* CaGdSeS [P4mm]: DFT (r2SCAN) (remark: not the ground state) DOS near EF (about ±0.2 eV) 0.363 states/eV per atom, spin polarization around the Fermi energy -17.09 %, modulus of rigidity (Hill average) 45.93 GPa, E_VRH 113.3 GPa, elastic modulus C11 126.5 GPa, elastic modulus C12 66.98 GPa
* SrNiCoSn2 [P4/nmm], -1% biaxial strain in the (001) plane: DFT (r2SCAN) DOS near EF (about ±0.2 eV) 0.859 states/eV per atom, elastic strain energy 1.265 meV per atom, average in-plane stress (tensile positive) -0.885 GPa
* tetragonal ZrTaNi2Ge4 [P4mm], under +2.4% shear between [001] and [100]: DFT (LDA) DOS near EF (about ±0.2 eV) 0.764 states/eV per atom
* TaW2S2Se4 [P3m1], at 2 GPa: rVV10 DOS near EF (about ±0.2 eV) 0.340 states/eV per atom